BaNb8O14 (space group Pbam) by r2SCAN -> lattice thermal conductivity along the a axis at 300 K from the Boltzmann transport equation with r2SCAN 5.38 W/mK, κ_lat,b (300 K, BTE, r2SCAN) 6.29 W/mK, κL along c at 300 K (r2SCAN-BTE) 7.88 W/mK, phonon MFP at 50% of cumulative κL at 300 K from the Boltzmann transport equation with r2SCAN 68.2 nm, isotopically pure average lattice thermal conductivity at 300 K (r2SCAN, BTE) 6.59 W/mK, four-phonon contribution to the total scattering rate of heat-carrying phonons at 300 K (BTE, r2SCAN) 3.1 %
Sr2MnS3 (space group Pnma) by r²SCAN+rVV10 (remark: without scattering by spins) -> lattice thermal conductivity along the a axis at 300 K from the Boltzmann transport equation with r2SCAN 2.33 W/mK, κ_lat,b (300 K, BTE, r2SCAN) 3.49 W/mK, κL along c at 300 K (r2SCAN-BTE) 1.68 W/mK, isotopically pure average lattice thermal conductivity at 300 K (r2SCAN, BTE) 2.51 W/mK, LTC in the direction of easiest heat flow at 300 K from the phonon Boltzmann equation at the r2SCAN level 3.49 W/mK